Simulation summary

Y6SiS5 in C2/m by hybrid DFT (HSE06) -> calculated electronic band gap 0.0 eV
C11H9F3RuS in P-1 by r²SCAN+rVV10 -> sulfur 3p occupation number per atom 3.9, occupied S 3p band center relative to the valence band maximum -3.21 eV, fluorine 2p occupation number per atom 4.9, occupied F 2p band center relative to the valence band maximum -6.80 eV
La$_{3}$Rh$_{2}$Cu$_{2}$Si$_{4}$ in #71 by DFT (r2SCAN) -> imaginary part of the interband dielectric function at 0.5 eV 46, imaginary part of the interband dielectric function at 0.75 eV 30, imaginary part of the interband dielectric function at 1 eV 30, imaginary part of the interband dielectric function at 1.25 eV 21, imaginary part of the interband dielectric function at 1.5 eV 18, imaginary part of the interband dielectric function at 2 eV 13
TbNiC2 in Amm2 by DFT (r2SCAN) -> imaginary part of the interband dielectric function at 3 eV 9.4, imaginary part of the interband dielectric function at 5 eV 5.5